Simulation summary

- aluminium nitride, scandium-carbon pair (ScAl–CN), in its lowest form at each charge: DD-r2SCAN (remark: not checked against measurements) lowest principal value of the force dipole tensor at defect charge q = 0 (positive when it dilates the crystal) 7.4 eV, second-largest principal component of the elastic dipole tensor for charge state 0 (positive if the defect expands the lattice) 18.2 eV, highest principal component of the elastic dipole tensor, P_max (charge state 0, positive for expansion of the host) 18.2 eV
- rutile SnO2 (space group P42/mnm), Tc on Sn's site, in its lowest form at each charge: HSE06 (remark: the supercell may bias an open shell's anisotropy; not checked against measurements) lowest principal value of the force dipole tensor at defect charge q = +2, Fermi level at the top of the valence band (positive when it dilates the crystal) -10.8 eV, middle principal elastic dipole moment at charge +2, Fermi level at VBM (sign convention: positive expands the crystal) -6.0 eV, maximum eigenvalue of the elastic dipole tensor Pij for q = +2 and EF = E_VBM (positive = expansive) -4.0 eV
- monoclinic hafnium(IV) oxide, sulfur-barium pair (SO–BaHf), in its lowest form at each charge: r2SCAN (remark: not checked against measurements) lowest principal value of the force dipole tensor at defect charge q = +2, Fermi level at the top of the valence band (positive when it dilates the crystal) 18.9 eV, middle principal elastic dipole moment at charge +2, Fermi level at VBM (sign convention: positive expands the crystal) 28.9 eV, maximum eigenvalue of the elastic dipole tensor Pij for q = +2 and EF = E_VBM (positive = expansive) 38.5 eV
- monoclinic zirconium(IV) oxide (space group P21/c), silicon-carbon pair (SiZr–CO), in its lowest form at each charge: DD-r2SCAN (remark: not checked against measurements) lowest principal value of the force dipole tensor at defect charge q = +2, Fermi level at the top of the valence band (positive when it dilates the crystal) -9.9 eV, middle principal elastic dipole moment at charge +2, Fermi level at VBM (sign convention: positive expands the crystal) -4.7 eV, maximum eigenvalue of the elastic dipole tensor Pij for q = +2 and EF = E_VBM (positive = expansive) 3.4 eV
- gallium mononitride, manganese-arsenic pair (MnGa–AsN), in its lowest form at each charge: HSE06 (remark: not checked against measurements) lowest principal value of the force dipole tensor at defect charge q = +1, Fermi level at the top of the valence band (positive when it dilates the crystal) 12.7 eV, middle principal elastic dipole moment at charge +1, Fermi level at VBM (sign convention: positive expands the crystal) 18.8 eV, maximum eigenvalue of the elastic dipole tensor Pij for q = +1 and EF = E_VBM (positive = expansive) 26.0 eV
- diamond (carbon), substitutional zirconium (ZrC), in its lowest form at each charge: DD-r2SCAN lowest principal value of the force dipole tensor at defect charge q = 0 (positive when it dilates the crystal) 23.3 eV, second-largest principal component of the elastic dipole tensor for charge state 0 (positive if the defect expands the lattice) 59.0 eV, highest principal component of the elastic dipole tensor, P_max (charge state 0, positive for expansion of the host) 59.0 eV
- 4H-carborundum, gallium-beryllium pair (GaSi–BeSi), in its lowest form at each charge: HSE06 (remark: the spin is unsure; not checked against measurements) lowest principal value of the force dipole tensor at defect charge q = -1, Fermi level at the top of the valence band (positive when it dilates the crystal) -5.8 eV, middle principal elastic dipole moment at charge -1, Fermi level at VBM (sign convention: positive expands the crystal) 9.0 eV, maximum eigenvalue of the elastic dipole tensor Pij for q = -1 and EF = E_VBM (positive = expansive) 13.0 eV
- beta-gallium sesquioxide, oxygen-indium pair (O_i–In_Ga), in its lowest form at each charge: HSE06 (remark: not checked against measurements) lowest principal value of the force dipole tensor at defect charge q = -2, Fermi level at the top of the valence band (positive when it dilates the crystal) 5.8 eV, middle principal elastic dipole moment at charge -2, Fermi level at VBM (sign convention: positive expands the crystal) 22.9 eV, maximum eigenvalue of the elastic dipole tensor Pij for q = -2 and EF = E_VBM (positive = expansive) 26.7 eV
- α-aluminum(III) oxide, lanthanum-gallium pair (LaAl–GaAl), in its lowest form at each charge: DD-r2SCAN (remark: not checked against measurements) lowest principal value of the force dipole tensor at defect charge q = -2, Fermi level at the top of the valence band (positive when it dilates the crystal) 23.0 eV, middle principal elastic dipole moment at charge -2, Fermi level at VBM (sign convention: positive expands the crystal) 66.7 eV, maximum eigenvalue of the elastic dipole tensor Pij for q = -2 and EF = E_VBM (positive = expansive) 78.2 eV
- alpha-quartz SiO2 (space group P3221), B on Si's site next to Ga on Si's site, in its lowest form at each charge: HSE06 (remark: the supercell may bias an open shell's anisotropy; not checked against measurements) lowest principal value of the force dipole tensor at defect charge q = -1, Fermi level at the top of the valence band (positive when it dilates the crystal) -4.7 eV, middle principal elastic dipole moment at charge -1, Fermi level at VBM (sign convention: positive expands the crystal) -0.8 eV, maximum eigenvalue of the elastic dipole tensor Pij for q = -1 and EF = E_VBM (positive = expansive) 2.9 eV